formula  symmetry  system  theory  remark  electron affinity (EA) [eV]  experiment
thortveitite-type magnesium pyroarsenate  -  (110) facet, 15.3 Å film  HSE06@PBE  -  3.58  -
tetragonal LiInO2 (lithium indium oxide)  I41/amd  (110) facet, 4.6 Å film  DFT (PBEsol)  -  3.89  -
B3 aluminum phosphide  -  (110) facet, 15.5 Å film  r2SCAN meta-GGA  -  4.47  -
tetragonal SnSiO4  P-421m  (100) facet, 9.1 Å film  HSE06@PBE  -  5.18  -
rhombohedral InGaAsSb  R3m  (11-20) facet, 8.8 Å film  HSE06 hybrid DFT  -  3.73  -
trigonal Sc2GaN3  P-3m1  (10-10) facet, 8.1 Å film  rev-vdW-DF2  -  3.66  -
hexagonal sodium phosphide  -  (0001) facet, 13.3 Å film  PBE+D3(BJ)  -  2.21  -
cuprite (cuprous oxide)  -  (111) facet, 10.0 Å film  DFT (PBE)  -  4.30  Cu2O (cuprite, Pn-3m): electron affinity 3.3 eV (approximate)
orthorhombic In2Al3P5  Imm2  (100) facet, 8.0 Å film  DFT (PBE)  -  4.17  -
orthorhombic SrMgF4 (strontium magnesium fluoride)  Cmc21  (010) facet, 7.4 Å film  DFT (PBE)  -  1.76  -
alpha-PbO  P4/nmm  sheet, 2 layers  HSE06@PBE  -  2.16  -
cubic diamond (carbon)  -  (110) facet, 6.3 Å film, hydrogen-capped  DFT-LDA  -  0.59  -
monoclinic HfZrO4 (HZO)  P21  (100) facet, 5.0 Å film  HSE06@PBE  -  3.26  -
rutile tin dioxide  -  (001) facet, 8.1 Å film  HSE06@PBE  -  5.94  SnO2 (P42/mnm): electron affinity 4.9 eV
trigonal PtS2 (platinum disulfide)  P-3m1  sheet, 2 layers  HSE06 hybrid DFT  -  4.61  -
monoclinic Hf2Sn2S3Se5  Cm  sheet, 2 layers  r2SCAN+rVV10  doubtful  5.22  -
rutile chromium dioxide  -  (001) facet, 5.8 Å film  DFT (PBE)  -  5.70  -
rock-salt ScN  Fm-3m  (001) surface, 9.0 Å film  BLYP  -  3.10  -
B1 gallium nitride  -  (001) facet, 12.8 Å film  revPBE+D3(BJ)  -  4.39  GaN (P63mc): electron affinity 4.1 eV
rhombohedral NaLaOSe  R3m  (11-20) facet, 4.0 Å film  DFT (PBE)  -  2.24  -
orthorhombic TaNbAs2  Imm2  (010) facet, 3.4 Å film  DFT (PBEsol)  -  4.92  -
chalcopyrite magnesium silicon nitride  -  (110) facet, 8.2 Å film  r2SCAN meta-GGA  -  2.57  -
BiSbSeTe2  R3m  sheet, 2 layers  DFT-LDA  doubtful  5.18  -
orthorhombic GaTeCl  Pnnm  sheet, 1 layer  PBE+D3(BJ)  -  4.24  -